crystal & symmetry & theory & remark & result \\
\hline
tetragonal BaPbHfZrO6 & I-4, #82 & DFT (PBEsol) & - & ΔHf -2.97 eV per atom \\
orthorhombic AlB3N4 & Imm2, #44 & GFN1-xTB (tight binding) & doubtful: it relaxed to a cell whose proportions differ from the given one's by over 8% & volume per atom 11.5 Å³ per atom \\